DFT results

Hf diffusion along the Rh(111)/Al-terminated α-Al2O3(0001) coincidence interface, matched at 3:1 surface cells, rotated by 30°, Al2O3 strained by -2.2% and -2.2%
functional: DFT-PBEsol
remark: the same calculation in r2SCAN missed its lab check; an idealized interface; the cell's two interfaces act on each other across the thin layer
migration energy of the substitutional hafnium–rhodium vacancy complex along [-101]: 2.02 eV
migration energy of the substitutional hafnium–rhodium vacancy complex along [1-21]: 2.02 eV